We ran PET-MAD-S 1.6 (machine-learned potential) on CaH3Hg [#161] and found that its C11 is 62.70 GPa, its C12 is 42.63 GPa, its C13 is 27.69 GPa, its C33 is 45.61 GPa and its C44 is -7.29 GPa. We ran DFT-r2SCAN on AlAsPSb [#156] (remark: doubtful: the cell is unstable against strain in DFT) and found that its C11 is 110.7 GPa, its C12 is 36.19 GPa, its C13 is 5.37 GPa, its C33 is 22.32 GPa and its C44 is -7.84 GPa. We ran MACE-MPA-0 (machine-learned potential) on NaHgAs3O6 [R3] and found that its C11 is 17.72 GPa, its C12 is 20.48 GPa, its C13 is 11.28 GPa, its C33 is 46.00 GPa and its C44 is -3.73 GPa. We ran PET-MAD-S 1.6 (machine-learned potential) on face-centered cubic Ta (remark: doubtful: the cell is unstable against strain in DFT) and found that its C11 is 80.80 GPa, its C12 is 203.8 GPa and its C44 is 44.62 GPa. We ran SevenNet-l3i5 (machine-learned potential) on CuFeMn2O6 [R3] and found that its C11 is 196.5 GPa, its C12 is 176.7 GPa, its C13 is 117.8 GPa, its C33 is 233.9 GPa and its C44 is 1.47 GPa. We ran PET-OMat-S (machine-learned potential) on Co2Fe5MnPt2 [#123] and found that its C11 is 235.9 GPa, its C12 is 116.2 GPa, its C13 is 177.3 GPa, its C33 is 125.8 GPa and its C44 is 104.7 GPa. When C2HfSi [#160] is calculated with MACE-MPA-0 (machine-learned potential), the C11 is 175.8 GPa, the C12 is 139.4 GPa, the C13 is 104.5 GPa, the C33 is 288.0 GPa and the C44 is -9.86 GPa. When Ge5PbSi4 [#119] is calculated with SevenNet-0 (machine-learned potential), the C11 is 88.76 GPa, the C12 is 42.87 GPa, the C13 is 46.68 GPa, the C33 is 75.34 GPa and the C44 is -2.13 GPa. When NiY2O4 [I4/mmm] is calculated with MACE-MPA-0 (machine-learned potential), the C11 is 314.6 GPa, the C12 is 73.25 GPa, the C13 is 128.2 GPa, the C33 is 371.5 GPa and the C44 is -16.53 GPa. We ran SevenNet-0 (machine-learned potential) on In2TeN [R-3m] and found that its C11 is 58.03 GPa, its C12 is 69.08 GPa, its C13 is 54.49 GPa, its C33 is 66.06 GPa and its C44 is 11.80 GPa. We ran DFT-PBEsol on OSeTh [#129] (on the lattice of ThOTe) and found that its C11 is 146.8 GPa, its C12 is 42.12 GPa, its C13 is 20.62 GPa, its C33 is -28.80 GPa and its C44 is 43.58 GPa. We ran PET-MAD-S 1.6 (machine-learned potential) on BN2Sc [#160] and found that its C11 is -2666 GPa, its C12 is 2974 GPa, its C13 is 129.6 GPa, its C33 is 522.4 GPa and its C44 is -807.7 GPa. When AgAu2Bi [#187] is calculated with PET-OMat-S (machine-learned potential), the C11 is 64.60 GPa, the C12 is 76.69 GPa, the C13 is 67.95 GPa, the C33 is 120.3 GPa and the C44 is 19.37 GPa. We ran MACE-MPA-0 (machine-learned potential) on Ti [#229] and found that its C11 is 71.15 GPa, its C12 is 94.92 GPa and its C44 is 31.87 GPa. When Hf5N8Si [#166] is calculated with PET-OMAD-S (machine-learned potential), the C11 is -1161 GPa, the C12 is 1729 GPa, the C13 is 154.5 GPa, the C33 is 290.7 GPa and the C44 is -2141 GPa. We ran PET-OMat-S (machine-learned potential) on AsGeRu6 [#166] and found that its C11 is 363.8 GPa, its C12 is 237.1 GPa, its C13 is 139.1 GPa, its C33 is 355.0 GPa and its C44 is -137.6 GPa. We ran PET-OMat-S (machine-learned potential) on CuNb [#166] and found that its C11 is 156.0 GPa, its C12 is 186.4 GPa, its C13 is 94.42 GPa, its C33 is 240.6 GPa and its C44 is 41.81 GPa. When Cu3Fe [#225] is calculated with MACE-MPA-0 (machine-learned potential), the C11 is 148.0 GPa, the C12 is 153.7 GPa and the C44 is 103.8 GPa. When Cu2GePbSe4 [#82] is calculated with PET-OMAD-S (machine-learned potential), the C11 is 63.65 GPa, the C12 is 51.10 GPa, the C13 is 50.90 GPa, the C33 is 70.02 GPa and the C44 is -22.42 GPa. We ran MACE-MPA-0+D3(BJ) (machine-learned potential) on O4Sn3Zn [#99] (remark: doubtful: the cell is unstable against strain in DFT) and found that its C11 is 89.78 GPa, its C12 is 69.38 GPa, its C13 is 19.79 GPa, its C33 is 25.20 GPa and its C44 is -14.07 GPa. We ran PET-MAD-S 1.6 (machine-learned potential) on GaInOs2Zn4 [#166] and found that its C11 is 218.6 GPa, its C12 is 135.8 GPa, its C13 is 112.7 GPa, its C33 is 238.8 GPa and its C44 is -7.14 GPa. When B2 PtTi [#221] is calculated with PET-OMat-S (machine-learned potential) (remark: doubtful: the cell is unstable against strain in DFT), the C11 is 159.1 GPa, the C12 is 188.4 GPa and the C44 is 43.87 GPa. We ran Stillinger-Weber (force field) on R8 Si and found that its C11 is 74.65 GPa, its C12 is 65.58 GPa, its C13 is 74.16 GPa, its C33 is 145.3 GPa and its C44 is 14.58 GPa. When MnO6SnSr2 [#164] is calculated with CHGNet 0.3.0 (machine-learned potential) (remark: not the ground state), the C11 is 102.2 GPa, the C12 is 33.03 GPa, the C13 is 18.18 GPa, the C33 is 160.0 GPa and the C44 is -12.40 GPa. When body-centered cubic Ag is calculated with EAM (force field), the C11 is 94.32 GPa, the C12 is 102.1 GPa and the C44 is 55.36 GPa. We ran PET-MAD-S 1.6 (machine-learned potential) on Li2PbPBi [P4mm] and found that its C11 is 65.88 GPa, its C12 is 16.80 GPa, its C13 is 21.59 GPa, its C33 is 48.71 GPa and its C44 is -2.85 GPa. We ran SevenNet-0 (machine-learned potential) on BiMg2 [#191] (remark: doubtful: it relaxed to a cell whose proportions differ from the given one's by over 8%) and found that its C11 is 48.49 GPa, its C12 is 45.20 GPa, its C13 is 34.74 GPa, its C33 is 87.05 GPa and its C44 is -4.68 GPa. We ran MACE-MPA-0 (machine-learned potential) on BaTe3Zr [#194] and found that its C11 is 62.57 GPa, its C12 is 30.23 GPa, its C13 is 19.55 GPa, its C33 is 54.49 GPa and its C44 is -6.19 GPa. We ran SevenNet-0 (machine-learned potential) on Al4Cu3Ni5 [#156] and found that its C11 is 232.6 GPa, its C12 is 131.8 GPa, its C13 is 105.7 GPa, its C33 is 265.6 GPa and its C44 is 27.31 GPa. When CrCuFeIn [#99] is calculated with SevenNet-l3i5 (machine-learned potential) (remark: not the ground state), the C11 is 135.5 GPa, the C12 is 144.0 GPa, the C13 is 124.7 GPa, the C33 is 193.8 GPa and the C44 is 79.07 GPa. When LiOSeY [#156] is calculated with MACE-MPA-0 (machine-learned potential), the C11 is 100.7 GPa, the C12 is 68.72 GPa, the C13 is 34.37 GPa, the C33 is 204.3 GPa and the C44 is -8.99 GPa. We ran SevenNet-0 (machine-learned potential) on GeMgO4Zn2 [#111] and found that its C11 is 119.3 GPa, its C12 is 93.02 GPa, its C13 is 94.62 GPa, its C33 is 128.4 GPa and its C44 is -379.1 GPa.